Computed values

[ωB97X-D3(BJ)] gas-phase Si(OCH3)4···AlH3 adduct formed prior to ligand exchange to SiH(OCH3)3 and AlH2(CH3O), 2S+1 = 1: scissile Si–O bond distance = 1.68 Å, MBO of the Si–O bond that breaks in the reaction = 0.94, scissile Al–H bond distance = 1.60 Å, MBO of the Al–H bond that breaks in the reaction = 0.93, Si–H distance (bond formed in the reaction) = 3.11 Å, Si-H MBO (bond formed on reaction) = 0.03